Simulation summary

We ran DFT-r2SCAN on Sr3Ca5Ru2N8 in P1 (remark: doubtful: the cell and its end members may not have kept one structure) and found that its E_mix (ref. Ca4RuN4 and Sr4RuN4, both P-1) is 14.47 meV per atom.